Calculated properties

Formula, System, Theory, Remark, "O 1s binding energy (referenced to the vacuum level of the adsorbate-free surface, calibrated to one measured line) [eV]", E_B(O 1s) − E_B(substrate O 1s) [eV], Initial-state contribution to the substrate-referenced oxygen 1s binding-energy shift [eV], O 1s final-state shift vs. the substrate line [eV]
OH-terminated α-cristobalite SiO₂(101) bearing 4.9 single Si–OH groups per square nanometer, "surface O atom (bonded to Si, and to Hf of the adsorbate; 0.3 Å below the adsorbate-free surface's top heavy atom) beside the adsorbed product of the step O-Hf(NEtMe)3* + H2O → O-Hf(NEtMe)2(OH)* + HNEtMe (earlier: Hf(NEtMe)4 binds at O-H and loses NEtMe as HNEtMe), coverage = 0.61/nm2", r2SCAN ΔSCF on r2SCAN+rVV10 geometries, "its lab check passed, but had no case like this; the product may have lower forms", 536.40, -1.57, -0.94, -0.63